Calculated properties

Task: estimate the HISS result for Os on Ga's site in InGaZnO4 in P2/m (with its cations ordered, net spin 1 μB at charge +2 and 0 μB at charge +1) (remark: the spin is unsure; from an extrapolated curve; such barriers missed their lab check, and real ones can be far lower).
Answer: classical barrier for hole capture at charge state +1 (configuration-coordinate diagram) 0.49 eV

Q: What does DD-r2SCAN give for P on the Hf site in monoclinic hafnium oxide in #14 (spin state with total moment 0 μB for defect charge +1 and 1 μB for defect charge 0, metastable form of the defect at charge 0) (remark: one charge is never the lowest (negative U); from an extrapolated curve; such barriers missed their lab check, and real ones can be far lower)?
A: The classical activation energy for electron capture at charge +1, from the CC diagram is 0.02 eV and the Marcus activation energy for electron capture by the defect in charge state +1 is 0.02 eV.

Q: What does DD-r2SCAN give for Re on a lattice site in diamond-cubic germanium (net spin moment: 1 μB for charge 0, 0 μB for charge -1) (remark: from an extrapolated curve; such barriers missed their lab check, and real ones can be far lower)?
A: The classical barrier for hole capture at charge state -1 (configuration-coordinate diagram) is 0.00 eV.

Q: What does hybrid DFT (HSE06) give for a Pt–Na defect pair (Pt_{Si}–Na_{i}) in diamond cubic silicon (net spin moment: 1 μB for charge 0, 0 μB for charge -1) (remark: the spin is unsure; such barriers missed their lab check, and real ones can be far lower)?
A: The classical activation energy for electron capture at charge 0, from the CC diagram is 0.04 eV, the Marcus activation energy for electron capture by the defect in charge state 0 is 0.02 eV and the Marcus barrier for valence-band hole capture by the -1 charge state is 0.99 eV.

Q: What does HISS give for Tc on the Ga site in beta-gallium oxide (at the Ga site with 6 O neighbors (average distance 2.00 Å), spin moment 1 μB in the +3 charge state and 2 μB in the +2 charge state, with the +3 charge state in a metastable structure) (remark: the host also self-traps holes; such barriers missed their lab check, and real ones can be far lower)?
A: The classical barrier for hole capture at charge state +2 (configuration-coordinate diagram) is 0.11 eV and the Marcus barrier for valence-band hole capture by the +2 charge state is 0.11 eV.

Task: estimate the DFT (r2SCAN) result for interstitial O in 4H-SiC in P63mc (net spin 1 μB at charge -1 and 0 μB at charge -2, in a metastable form at charge -1) (remark: one charge is never the lowest (negative U); the carrier changes its orbital on the way; such barriers missed their lab check, and real ones can be far lower).
Answer: classical activation energy for electron capture at charge -1, from the CC diagram 0.37 eV

Q: What does HISS give for Te on the O site in m-zirconia (at the O site with 3 Zr neighbors (average distance 2.09 Å), spin moment 0 μB in the +2 charge state and 1 μB in the +1 charge state, with the +1 charge state in a metastable structure) (remark: it has rearranged away from the named sites; one charge is never the lowest (negative U); from an extrapolated curve; such barriers missed their lab check, and real ones can be far lower)?
A: The classical activation energy for electron capture at charge +2, from the CC diagram is 0.06 eV.

Q: What does hybrid DFT (HSE06) give for a vacancy of N in β-Si3N4 in P63/m (on the N site with 3 Si neighbours at a mean 1.74 Å, net spin 0 μB at charge -1 and 1 μB at charge -2, in a metastable form at charge -2) (remark: such barriers missed their lab check, and real ones can be far lower)?
A: The classical activation energy for electron capture at charge -1, from the CC diagram is 0.00 eV and the Marcus activation energy for electron capture by the defect in charge state -1 is 0.00 eV.

Q: What does DD-r2SCAN give for C in an interstitial position in 2H-aluminum nitride (net spin moment: 1 μB for charge +1, 2 μB for charge 0) (remark: the spin is unsure; from an extrapolated curve; such barriers missed their lab check, and real ones can be far lower)?
A: The classical barrier for hole capture at charge state 0 (configuration-coordinate diagram) is 1.13 eV.

Task: estimate the DFT (r2SCAN) result for Ru on the Ga site in wurtzite gallium nitride (spin state with total moment 3 μB for defect charge 0 and 4 μB for defect charge -1, metastable form of the defect at charge 0) (remark: a lower electronic state was found; the spin is unsure; the carrier changes its orbital on the way; from an extrapolated curve; such barriers missed their lab check, and real ones can be far lower).
Answer: classical activation energy for electron capture at charge 0, from the CC diagram 0.12 eV and classical barrier for hole capture at charge state -1 (configuration-coordinate diagram) 1.73 eV

Q: What does HISS give for a C–vacancy defect pair (C_{Si}–V_{Si}) in zinc-blende SiGe (ordered compound, not a random alloy, M_tot(q = -1) = 1 μB, M_tot(q = -2) = 0 μB) (remark: the spin is unsure; the same atoms are lower as another defect; a lower electronic state was found; a real capture probably passes through an excited state; from an extrapolated curve; such barriers missed their lab check, and real ones can be far lower)?
A: The classical activation energy for electron capture at charge -1, from the CC diagram is 0.00 eV.

Q: What does HISS give for Cd on the Si site in α-quartz silica (net spin moment: 1 μB for charge -1, 0 μB for charge -2) (remark: the carrier changes its orbital on the way; such barriers missed their lab check, and real ones can be far lower)?
A: The classical activation energy for electron capture at charge -1, from the CC diagram is 2.09 eV, the Marcus activation energy for electron capture by the defect in charge state -1 is 2.07 eV and the Marcus barrier for valence-band hole capture by the -2 charge state is 0.86 eV.